Si, interstitial B, charge 0, spin 1/2, about Cs symmetry, nucleus: B with 4 Si at 1.98 to 2.14 Å, part of the defect and with the most spin by r2SCAN on HSE06 geometries (remark: this charge is never the stable one; in a test radical the isotropic part was over 25% off the all-electron value) → isotropic ¹¹B hyperfine coupling a 67.4 MHz, axial ¹¹B hyperfine coupling b (A∥ = a + 2b) 22.2 MHz
c-BN, native B interstitial, charge 0, spin 1/2, about C2v symmetry, nucleus: B with 4 N at 1.52 to 1.57 Å, 3.55 Å from the atom with the most spin, mean of 4 alike by r2SCAN on HSE06 geometries (remark: in a test radical the isotropic part was over 25% off the all-electron value) → isotropic ¹¹B hyperfine coupling a 5.31 MHz, axial ¹¹B hyperfine coupling b (A∥ = a + 2b) 0.86 MHz
4H-SiC, B replacing Si, 4H polytype, charge 0, spin 1/2, on the hexagonal site of Si, about Cs symmetry, nucleus: B with 3 C at 1.65 to 1.66 Å, part of the defect, 2.41 Å from the atom with the most spin by PBEsol on HSE06 geometries → isotropic ¹¹B hyperfine coupling a 3.86 MHz, axial ¹¹B hyperfine coupling b (A∥ = a + 2b) 1.64 MHz, quadrupole coupling eQVzz/h of ¹¹B 3.33 MHz, net spin on the atom (in its Voronoi cell) 0.024 electrons
α-quartz SiO2, pair made of B replacing Si and N replacing O, charge 0, spin 1, about C1 symmetry, nucleus: B with 3 O at 1.42 to 1.43 Å and 1 N at 1.63 Å, part of the defect, 1.63 Å from the atom with the most spin by DD-PBE0 on HSE06 geometries (remark: the ground state is unsure; HSE06, which gave the structure, may spread the hole too far) → isotropic ¹¹B hyperfine coupling a -12.7 MHz, axial ¹¹B hyperfine coupling b (A∥ = a + 2b) 2.71 MHz, quadrupole coupling eQVzz/h of ¹¹B 1.52 MHz, net spin on the atom (in its Voronoi cell) -0.017 electrons